DFT results

PbSiC$_{2}$ (space group P$\bar{4}$m2) | LDA | hole mass (harmonic mean over directions): 0.286 m_e
ordered In$_{0.25}$Ga$_{0.75}$P (space group Cm), +2.4% biaxial strain in the (100) plane | GGA-PBEsol | hole mass (harmonic mean over directions): 0.215 m_e | energy relative to the unstrained cell: 12.43 meV/atom | mean in-plane stress, positive in tension: 3.870 GPa
LiTiIr2 (space group Fm-3m) | PET-OMAD-S (machine-learned potential) | formation energy: -0.64 eV/atom
CaMg$_{2}$Sb$_{2}$ (space group P$\bar{3}$m1) | RPBE | lowest optical phonon at the zone centre (negative if imaginary): 77.09 cm⁻¹